Calculated properties

rock-salt barium sulfide (space group Fm-3m), -1% uniaxial strain along [110]
functional: AM05
lowest optical phonon frequency at Γ (imaginary shown as negative): 149.0 cm^-1

Hf2NbMoC4 (space group R3m)
functional: PET-OMat-S (machine-learned potential)
lowest optical phonon frequency at Γ (imaginary shown as negative): 99.37 cm^-1